First-principles data

hydroxyl-terminated hexagonal La2O3(0001) with a surface OH density of 10.0 nm⁻², surface O atom (bonded to 2 La, and to Ta of the adsorbate; 0.1 Å above the adsorbate-free surface's top heavy atom) beside the adsorbed product of the step O-H* + Ta(NMe2)5 → O-Ta(NMe2)4* + HNMe2, surface concentration Γ = 0.83 nm⁻² | r2SCAN on r2SCAN+rVV10 geometries (remark: one of several forms of this termination; the surface is metastable, as it has a lower form; the product may have lower forms; a little less sure, as it converged slowly) | Bader charge on core-ionised O, counting the hole's positive charge -0.77 e
O vacancy with 2 N in place of 2 O beside it near the interface of amorphous HfO2 on amorphous In2O3, in the amorphous HfO2, 5.4 Å away from interface 1 | HSE06 hybrid DFT (remark: one site in one model; a metastable level; involves a charge at which two N have bonded as N2 or its anion; the defect moves or rebonds away from this site; includes a wider rearrangement of the stack; an unsure charge correction; this method missed its lab check) | (+5/+4) charge transition level above the VBM of amorphous In2O3 1.98 eV
wurtzite aluminium nitride (P63mc, hexagonal), pair made of a boron-for-aluminum substitution and a calcium-for-aluminum substitution, charge 0, spin 1/2, about Cs symmetry, nucleus: N with 3 Al at 1.91 to 1.92 Å, with the most spin | DD-PBE0 on HSE06 geometries | a_iso(¹⁴N) 24.6 MHz | dipolar hyperfine coupling T of ¹⁴N (A∥ = A_iso + 2T) 37.1 MHz | CQ(¹⁴N) 5.65 MHz | spin-up minus spin-down electron count in the atom's Voronoi cell 0.821 electrons
Al(dmap)I2 adsorbed on Al/Cu-terminated θ-CuAl2(101), dmap: 1-dimethylamino-2-propoxide | rev-vdW-DF2 (remark: some starts fell apart, so it may be short-lived) | length of the Al–O bond in the adsorbed state 1.84 Å | length of the C–O bond in the adsorbed state 1.46 Å | r_max(C–N), adsorbate-internal bonds 1.50 Å | r_max(Al–I), adsorbate-internal bonds 2.81 Å
decomposition of H2O* to OH* + H* over Rh(111) in the presence of coadsorbed cyclopentadienyl (Cp) at 1.9 nm⁻², cell cross-section 1.57 nm^2 | rev-vdW-DF2 | breaking O-H bond distance at the TS 1.49 Å | transition-state imaginary-mode wavenumber with immobile slab atoms, sign dropped 992 cm^-1 | net atomic Bader charges summed over the adsorbate in the transition state -0.33 e | ZPE correction to Ea,fwd -0.18 eV
reaction NiCp2* → Ni(cyclo[CCHCHCHCH])(Cp)* + H* on Ni/Si-terminated NiSi(010) (axes b < a < c) | harmonic transition-state theory on optB88-vdW//rev-vdW-DF2 (remark: the same calculation in rev-vdW-DF2 missed its lab check on barriers; an adsorbate's ring lies on the surface, and has nearly left its metal) | lg(k_rev/s⁻¹) at 300 °C, site-normalised, unit coverages -7.4
dissociation step *HCOOH → *HCO + *OH on Br/Mo(321) with 6.3 Br atoms per nm² already on the surface, cell cross-section 1.11 nm^2 | harmonic transition-state theory on r2SCAN+rVV10//rev-vdW-DF2 (remark: the same calculation in rev-vdW-DF2 missed its lab check on clean surfaces' barriers) | 200 °C forward rate constant, log10(k/s⁻¹) 10.5 | 300 °C forward rate constant, log10(k/s⁻¹) 10.9 | 400 °C forward rate constant, log10(k/s⁻¹) 11.2 | lg(k_rev/s⁻¹) at 300 °C, site-normalised, unit coverages -4.0
Y-substituted perovskite BaTiO3 (1 Y_Ti + 1 H_i per 8 f.u.), stress-free P1 cell, most stable ordering found, pseudocubic frame with a ≤ b ≤ c, single-domain state at 0 K, strain held fixed | DFT-LDA (remark: the same calculation in r2SCAN+rVV10 missed its lab check; the cell is polar, so this may be a frozen ferroelectric's response) | static relative permittivity εr (lowest principal value) 25.8 | median eigenvalue of the static permittivity tensor εs 41.2 | largest principal component of the total (electronic + ionic) static dielectric tensor 78.6